Calculated properties

Within HSE06 hybrid DFT, the (100) monoclinic PbSnO₃ surface (C2/m, no. 12) (6.3 Å film) is found to have an ionization energy of 7.61 eV. Within r2SCAN+D3(BJ), a two-dimensional crystal of Mg₂Ga₂S₂Se₃ is found to have an ionization energy of 5.14 eV. the (112̄0) rhombohedral Hg₂Zn₃Te₅ surface (R3m, no. 160) (4.4 Å film) was studied in r2SCAN meta-GGA, where its ionization energy equals 5.48 eV. Within DFT (PBEsol), a slab cut parallel to the (112̄0) plane of Y₂PtAs₂ (about 8 Å thick (on the ordered crystal's own axes), with Pd for the outermost Pt) is found to have an ionization energy of 3.77 eV. Within PBEsol+D3(BJ), the (100) orthorhombic CsH₂I surface (Pmmn, no. 59) (10.8 Å film) is found to have an ionization energy of 5.36 eV. Within WC, the (100) surface of LuAgTe2 (P-421m) (10.3 Å film) is found to have an ionization energy of 5.22 eV. Within optB88-vdW, a sheet of W3Mo2S7Se3 (Cm) (2 layers) (remark: doubtful) is found to have an ionization energy of 4.74 eV. Within HSEsol, a neutral vacancy on the oxygen sublattice (V_O) (next to 1 Mg and 2 Si) in a sheet of MgSnSi₂O₆ (30-atom cell) (remark: doubtful) is found to have an ionization energy of 3.69 eV.